DFT results

crystal; symmetry; system; functional; remark; result
Ca2AuO3; C2/m; -; PBEsol; -; density of states within about 0.4 eV of the Fermi level 0.089 states/eV per atom
PdPtSe4; Pca21; 2 + 2 superlattice; TASK; -; density of states within about 0.4 eV of the Fermi level 0.573 states/eV per atom
Al2 Co2 Nb1 Ru2 Ta1; P-4m2; 1 + 1 superlattice; r2SCAN; -; "density of states within about 0.4 eV of the Fermi level 0.363 states/eV per atom; spin polarisation near the Fermi level 94.88 %; largest spin moment on one atom 1.196 μB"
BaScN3 (barium scandium nitride); Pm-3m; -; HSE06; -; "density of states within about 0.4 eV of the Fermi level 0.830 states/eV per atom; highest zone-centre vibration of the computed cell 554.5 cm⁻¹"
Zr2GaC; R3m; -; SG4; -; density of states within about 0.4 eV of the Fermi level 0.464 states/eV per atom
Co-Pd-Ni compound CoPdNi2; R-3m; -; vdW-DF-cx; -; "density of states within about 0.4 eV of the Fermi level 1.259 states/eV per atom; spin polarisation near the Fermi level -60.02 %; largest spin moment on one atom 1.727 μB"
zeta-Ta4C3; R-3m; -; PBEsol; -; density of states within about 0.4 eV of the Fermi level 0.255 states/eV per atom
Rh-Au-Cd-In compound RhAuCd2In2; P4mm; 1 + 1 superlattice; r²SCAN+SOC; -; density of states within about 0.4 eV of the Fermi level 0.467 states/eV per atom
Fe-Co-Pt-Ni compound FeCoPt2Ni2; P-6m2; 1 + 1 superlattice; r2SCAN; -; "density of states within about 0.4 eV of the Fermi level 0.709 states/eV per atom; spin polarisation near the Fermi level -61.30 %; largest spin moment on one atom 3.324 μB"
AlB2 (aluminum boride); P6/mmm; -; OFR2; -; density of states within about 0.4 eV of the Fermi level 0.126 states/eV per atom
Cd2 Ni2 Pt2 Ti1 Zr1; P-4m2; 1 + 1 superlattice; AM05; -; density of states within about 0.4 eV of the Fermi level 0.743 states/eV per atom
Al2 Cu2 Hf1 Ni2 Zr1; P3m1; 1 + 1 superlattice; r²SCAN+rVV10; -; density of states within about 0.4 eV of the Fermi level 0.453 states/eV per atom
BaSrAu2Si2 (barium strontium gold silicide); P-6m2; 1 + 1 superlattice; r²SCAN+D3(BJ); -; density of states within about 0.4 eV of the Fermi level 0.566 states/eV per atom
As2 Bi1 Sb1 Sc4; R-3m; 1 + 1 superlattice; PBEsol; -; density of states within about 0.4 eV of the Fermi level 0.273 states/eV per atom
S1 Se6 Te1 Ti4; Pm; -; rev-vdW-DF2; -; density of states within about 0.4 eV of the Fermi level 0.401 states/eV per atom
LaYMgAl; P4mm; -; PBEsol; -; density of states within about 0.4 eV of the Fermi level 0.780 states/eV per atom
Co4Al4GaGe (cobalt aluminum gallium germanide); P-3m1; 1 + 1 superlattice; LDA; -; density of states within about 0.4 eV of the Fermi level 0.687 states/eV per atom
Hf4Ga2BC; R3m; 1 + 1 superlattice; HSE06; -; density of states within about 0.4 eV of the Fermi level 0.382 states/eV per atom
PtCo4; I4/m; -; PBEsol; -; "density of states within about 0.4 eV of the Fermi level 1.167 states/eV per atom; spin polarisation near the Fermi level -54.18 %; largest spin moment on one atom 1.664 μB"
Co8FeAg; P2/c; 2 + 2 superlattice; r2SCAN; -; "density of states within about 0.4 eV of the Fermi level 0.731 states/eV per atom; spin polarisation near the Fermi level -63.64 %; largest spin moment on one atom 2.976 μB"
CrMnAs2; Pmn21; -; PBEsol; -; "density of states within about 0.4 eV of the Fermi level 0.693 states/eV per atom; spin polarisation near the Fermi level -8.97 %; largest spin moment on one atom 2.092 μB"
As1 P1 Ta2; Imm2; 1 + 1 superlattice; BLYP; -; density of states within about 0.4 eV of the Fermi level 0.209 states/eV per atom
Cu-Ir-Al compound CuIrAl4; P4/mmm; 1 + 1 superlattice; PBEsol; -; density of states within about 0.4 eV of the Fermi level 0.417 states/eV per atom
TmCd3; Pm-3m; -; LDA+U; -; "density of states within about 0.4 eV of the Fermi level 1.528 states/eV per atom; spin polarisation near the Fermi level -62.39 %; largest spin moment on one atom 1.171 μB"
LaCeAu2Sb2Bi2; Pmm2; 1 + 1 superlattice; PBEsol; doubtful; density of states within about 0.4 eV of the Fermi level 1.216 states/eV per atom
Co2 S2 Se1 Te1; P21; 2 + 2 superlattice; BEEF-vdW; doubtful: the cells may be in different spin or electronic states, so their differences needn't come from the stated change; density of states within about 0.4 eV of the Fermi level 0.774 states/eV per atom
Hf1 Nb1 S1 Se1 Te2; P3m1; 1 + 1 superlattice; r²SCAN+rVV10; -; "density of states within about 0.4 eV of the Fermi level 0.475 states/eV per atom; shear modulus (Hill average) 22.94 GPa; Young's modulus (Hill average) 55.84 GPa; elastic constant C11 100.6 GPa; elastic constant C12 19.95 GPa; elastic constant C13 11.20 GPa"
Ta-Pd-Pt-Ni compound TaPdPtNi; P4/nmm; 1 + 1 superlattice; PBEsol; -; density of states within about 0.4 eV of the Fermi level 0.473 states/eV per atom
ScAlTe2 (scandium aluminum telluride); P-3m1; 4 + 4 superlattice; r²SCAN+D3(BJ)-ATM; -; density of states within about 0.4 eV of the Fermi level 0.481 states/eV per atom
NiIrGe2 (nickel iridium germanide); Pmc21; 1 + 1 superlattice; r2SCAN; -; density of states within about 0.4 eV of the Fermi level 0.304 states/eV per atom
Pd4Ag2AlGa; Pmmm; 2 + 2 superlattice; SG4; -; density of states within about 0.4 eV of the Fermi level 0.300 states/eV per atom
As1 Hf4 P1 Sc2; C2/m; 2 + 2 superlattice; r2SCAN; -; density of states within about 0.4 eV of the Fermi level 0.742 states/eV per atom